Computed values

1. CaAu4Al8Si in P4mm: r2SCAN energy of formation -0.52 eV per atom
2. intermetallic ScGaAl in P6$_{3}$/mmc: r2SCAN energy of formation -0.57 eV per atom
3. Na$_{3}$SbS$_{3}$ in P2$_{1}$3: r2SCAN energy of formation -1.04 eV per atom
4. K3Mg2HgF9 in P-3m1: r2SCAN energy of formation -3.09 eV per atom
5. actinium titanium vanadium sulfide (Ac$_{2}$TiVS$_{6}$) in P2$_{1}$/c: r2SCAN energy of formation -2.02 eV per atom
6. TlVO(SO$_{4}$)$_{2}$ in P2$_{1}$2$_{1}$2$_{1}$: r2SCAN energy of formation -1.67 eV per atom
7. Sr6La4Zn3Ru2O20 in P1: r2SCAN energy of formation -2.67 eV per atom
8. intermetallic MoNi$_{2}$Rh in I$\bar{4}$m2: r2SCAN energy of formation -0.11 eV per atom
9. inverse spinel CuGa$_{2}$O$_{4}$ in P4$_{1}$22: r2SCAN energy of formation -1.67 eV per atom [experiment: CuGa2O4 (Fd-3m): formation enthalpy -1.8182 eV/atom (298 K)]
10. strontium aluminum silicide (Sr$_{5}$Al$_{5}$Si) in P$\bar{6}$m2: r2SCAN energy of formation -0.31 eV per atom
11. SbAsP2 in Cm: r²SCAN+rVV10 energy of formation 0.06 eV per atom
12. Rb2ThPuSe4 in P2/m: r²SCAN+rVV10 energy of formation -1.82 eV per atom
13. intermetallic Zr$_{5}$Fe$_{2}$Bi in I4/mcm: r2SCAN energy of formation -0.13 eV per atom
14. Na$_{2}$Ge(OH)$_{6}$ in R$\bar{3}$: r²SCAN+rVV10 energy of formation -1.46 eV per atom
15. Rb4AsCl in I41/amd: r²SCAN+rVV10 energy of formation -1.00 eV per atom
16. K3InCl6 in P21/c: r²SCAN+rVV10 energy of formation -2.02 eV per atom